Calculated properties

acac ligand detachment from Ru(acac)3* to give Ru(acac)2* + acac* on Ru(10-15) with H preadsorbed at 8.9 × 10¹⁴ atoms/cm², 1.69 nm² cell, acac: acetylacetonate; harmonic transition-state theory on rev-vdW-DF2 (remark: this method missed its lab check on clean surfaces' barriers; may be too fast, as any rise to the separated fragments isn't counted); 200 °C forward rate constant, log10(k/s⁻¹): 10.1; 300 °C forward rate constant, log10(k/s⁻¹): 10.7; 400 °C forward rate constant, log10(k/s⁻¹): 11.0; log10 γ (reaction probability per gas-phase collision with the surface, no blocking by the layer, 300 °C): 0.0